Computed values

Q: What does DFT (PBEsol) give for La2AgIn3 (space group P3m1)?
A: The unit-cell edge length a is 4.877 Å, the c-axis lattice parameter is 7.758 Å, the mass per unit volume is 7.588 g/cm³ and the average nearest-neighbor distance is 3.005 Å.

When TaRh3 (Pm-3m) is measured, a = 3.86 Å (L1_2).
Q: What does r2SCAN meta-GGA give for L12 TaRh3?
A: The unit-cell edge length a is 3.864 Å, the mass per unit volume is 14.10 g/cm³, the average nearest-neighbor distance is 2.732 Å, the smallest first-neighbour distance of tantalum is 2.732 Å and the longest Ta bond length in the first coordination shell is 2.732 Å.

Q: What does r2SCAN meta-GGA give for In3Al2P4Sb (space group R3m) (+4.5% biaxial strain in the (0001) plane)?
A: The unit-cell edge length a is 4.317 Å, the c-axis lattice parameter is 50.03 Å, the mass per unit volume is 3.974 g/cm³, the average nearest-neighbor distance is 2.532 Å, the smallest first-neighbour distance of antimony is 2.650 Å and the longest Sb bond length in the first coordination shell is 2.743 Å.

Q: What does r2SCAN meta-GGA give for Mg3ZnNi2In3 (space group P-62m) (remark: doubtful: the k-mesh, or the interpolation on it, may be too coarse)?
A: The unit-cell edge length a is 7.500 Å and the c-axis lattice parameter is 3.213 Å.